Simulation summary

When LiInC [F-43m] is calculated with PET-OMat-S+D3(BJ) (machine-learned potential) (remark: without LO-TO splitting), the highest optical phonon frequency at Γ is 392 cm⁻¹. When ordered SrSe0.25Te0.75 [Cmmm] is calculated with LDA (remark: without LO-TO splitting), the highest optical phonon frequency at Γ is 164 cm⁻¹. When LiRhS2 [P-3m1] is calculated with r2SCAN+D3(BJ) (remark: without LO-TO splitting), the highest optical phonon frequency at Γ is 338 cm⁻¹. We ran PBEsol on CsCuO [Cmcm] (remark: without LO-TO splitting) and found that its highest optical phonon frequency at Γ is 623 cm⁻¹.